Computed values

Within PBE0-D3(BJ)//ωB97X-D3(BJ), the gas-phase dissociative ionization e⁻ + WO2Me → WO2⁺ + CH3 + 2 e⁻ (remark: not checked against measurements) is found to have a thermochemical threshold at 0 K of 12.15 eV.